Calculated properties

Hf2CN in P-1 was studied in GGA-PBEsol, where its DOS near EF (about ±0.4 eV) equals 0.220 states/eV per atom.

Within GGA-PBE, zirconium at the hafnium position (Zr_Hf) in trigonal Hf2CrN3 in No. 164 (25% Zr) is found to have a DOS near EF (about ±0.4 eV) of 0.324 states/eV per atom, a spin polarisation near the Fermi level of -9.09 %, a total spin magnetic moment of the cell of 4.019 Bohr magnetons and a highest spin moment of any atom of 1.859 Bohr magnetons.

Within revTPSS, silver at the indium position (Ag_In) in Ti2InC MAX phase (25% Ag) is found to have a DOS near EF (about ±0.4 eV) of 0.490 states/eV per atom.

Within r²SCAN+rVV10, a neutral tin-site vacancy (v_Sn) in monoclinic VSnTe4 in No. 10 (24-atom cell) is found to have a DOS near EF (about ±0.4 eV) of 0.618 states/eV per atom, a spin polarisation near the Fermi level of 3.65 %, a total spin magnetic moment of the cell of 0.184 Bohr magnetons and a highest spin moment of any atom of 1.826 Bohr magnetons.